First-principles data

1. Zn₂LaS₃ (space group P3̄m1): PET-OMat-S (machine-learned potential) (remark: doubtful: it relaxed to a cell whose proportions differ from the given one's by over 8%) lowest optical phonon at the zone centre (negative if imaginary) -39.76 cm⁻¹
2. RbPbSbBr₄Cl₂ (space group C2): DFT-r2SCAN calculated band gap 3.10 eV
3. thallium(I) orthovanadate (space group Imm2), -0.75% uniaxial strain along [100]: MACE-MPA-0 (machine-learned potential) volume 22.1 Å³ per atom
4. AgTaPt₂ (space group Pmm2): r²SCAN-L volume 16.4 Å³ per atom
5. Lu₆TeO₁₂ (space group R3̄): mBEEF (remark: doubtful: it includes the strain energy of another functional's geometry) energy of formation -3.37 eV per atom
6. Zr₂Cu₂GeSiP₂ (space group P4̄m2): PET-MAD-S 1.6 (machine-learned potential) bulk modulus 125 GPa
7. L12 Ni₃Co, +2.4% biaxial strain in the (001) plane: PET-OMat-S (machine-learned potential) (remark: without LO-TO splitting) top optical phonon 270 cm⁻¹
8. ordered Ti₀.₅Zr₀.₅Zn (space group P4/mmm): DFT-PBEsol bulk modulus 122 GPa
9. Cs2PtF4Cl2 (space group I4/mmm): r²SCAN-L volume 22.4 Å³ per atom
10. ZrIn₂Al (space group I4̄m2): DFT-r2SCAN lattice constant a 4.167 Å, lattice constant c 9.579 Å, density 6.947 g/cm³, mean distance to the nearest neighbour 2.946 Å
11. HgAt₂ (space group P4₂/nmc): DFT (LDA) elastic constant C33 20.21 GPa, elastic constant C44 9.29 GPa, Poisson's ratio (Hill average) 0.341
12. BiTaO4 (space group P2/c): DFT-r2SCAN density 9.426 g/cm³, mean distance to the nearest neighbour 2.007 Å, lattice constant a 5.275 Å, lattice constant b 5.657 Å, lattice constant c 5.394 Å, β of the conventional cell 96.59 ° [experimental value: BiTaO4 (phase not stated): density 9.149 g/cm³ (from XRD lattice parameters)]
13. TiNbMo₂ (space group Fm3̄m): DFT-PBEsol (remark: without LO-TO splitting) top optical phonon 275 cm⁻¹
14. lithium azide (space group C2/m): DFT (LDA) volume 9.9 Å³ per atom
15. Ag3SiF7 (space group Cm), +1.5% biaxial strain in the (100) plane: DFT-PBEsol lattice constant a 8.486 Å, lattice constant b 7.185 Å, lattice constant c 5.884 Å, density 5.258 g/cm³, mean distance to the nearest neighbour 1.877 Å, shortest distance from F to its first shell of neighbours 1.685 Å
16. TaNbPt2 (space group C2/m), +0.8% biaxial strain in the (001) plane: PET-MAD-S 1.6 (machine-learned potential) lowest optical phonon at the zone centre (negative if imaginary) 74.19 cm⁻¹
17. Mg₂CdP₂ (space group P3m1): PET-OMAD-S (machine-learned potential) volume 19.6 Å³ per atom
18. TaNbCN (space group Imm2): DFT-PBEsol volume 10.9 Å³ per atom
19. Mg₂SnSiP₄ (space group I4̄): DFT-PBEsol elastic constant C13 57.20 GPa, elastic constant C33 80.66 GPa, elastic constant C44 42.11 GPa, Poisson's ratio (Hill average) 0.313, longitudinal speed of sound in a polycrystal 6.045 km/s, transverse speed of sound in a polycrystal 3.155 km/s
20. Sc₄C₃ (space group I4̄3d): PET-OMat-S (machine-learned potential) energy of formation -0.52 eV per atom
21. SrAgI₂Br (space group C2): r²SCAN+D3(BJ) (remark: without LO-TO splitting) top optical phonon 153 cm⁻¹
22. Ag₂Al₂TeSe₃ (space group Pm): PET-MAD-S 1.6 (machine-learned potential) bulk modulus 47 GPa
23. Pb2Cd2S3Te (space group Cm), -0.8% uniaxial strain along [010]: DFT-PBEsol (remark: doubtful: this method may have relaxed the cell to another structure than the given one; without LO-TO splitting) top optical phonon 229 cm⁻¹
24. FeCu₂Ga₄ (space group I4/mmm), -2% biaxial strain in the (100) plane: DFT-PBEsol (remark: without LO-TO splitting) top optical phonon 320 cm⁻¹
25. silicon(IV) oxide (space group P2₁/c), +0.75% biaxial strain in the (100) plane: DFT-HSE06 calculated band gap 7.47 eV [experimental value: unstrained SiO2 (amorphous, fused silica): band gap 8.9 eV]
26. Ag₂Ru₅ (space group I4/mmm): MACE-MPA-0 (machine-learned potential) shear modulus (Hill average) 94.13 GPa, Young's modulus (Hill average) 240.2 GPa, elastic constant C11 401.1 GPa, elastic constant C12 63.07 GPa, elastic constant C13 118.7 GPa, elastic constant C33 233.3 GPa
27. Ba₂Pt₂SnSbGe₄ (space group Amm2): DFT-r2SCAN density of states within about 0.2 eV of the Fermi level 0.342 states/eV per atom
28. strontium zincate (space group P3₁21): DFT-r2SCAN mean electron mass 0.38 electron masses
29. KNa5O2S (space group Cm): DFT (LDA) energy of formation -1.27 eV per atom
30. La₂Fe₂Al₂C (space group C2/m), +1.6% biaxial strain in the (001) plane: HSE12s density of states within about 0.2 eV of the Fermi level 0.295 states/eV per atom, energy relative to the unstrained cell 4.963 meV/atom, mean in-plane stress, positive in tension 2.522 GPa
31. Ti₄ZnC₂P (space group P6̄m2): r²SCAN+SOC density of states within about 0.2 eV of the Fermi level 0.574 states/eV per atom
32. Y2NiCuC (space group P4/mmm): MACE-MPA-0 (machine-learned potential) energy of formation -0.33 eV per atom